Simulation summary

HfMoSi [Pnma] by r2SCAN => density of states within about 0.4 eV of the Fermi level 0.410 states/eV per atom
La4BiS7 [P-4m2] by r²SCAN+SOC => density of states within about 0.4 eV of the Fermi level 0.221 states/eV per atom